{"compound": "SrPt4O8", "space_group": "R-3m", "system": "on the lattice of SrNi4O8", "method": "HSE06", "DOS near EF (about ±0.4 eV) [states/eV per atom]": 0.412}
{"compound": "FeVO3", "space_group": "R3c", "method": "LDA", "remark": "doubtful", "DOS near EF (about ±0.4 eV) [states/eV per atom]": 0.774, "spin polarization P close to the Fermi level [%]": -81.95, "largest single-site spin moment (m_max) [μ_B]": 3.545}